DFT results

HISS predicts that near-interface oxygen vacancy in a-SiO₂/a-InGaZnO₄, structural model 2 (mixed Ga/In/Zn coordination (1/2/1), 2.1 Å inside a-InGaZnO₄ from interface 2) (remark: one site in one model; a metastable level in HSE06; the glass itself may hold the carrier; a charge may be bound only by the small cell; the same calculation in HSE06 missed its lab check) has a thermodynamic charge-state transition energy (+1/0) measured from the valence band top of amorphous InGaZnO₄ of 3.11 eV.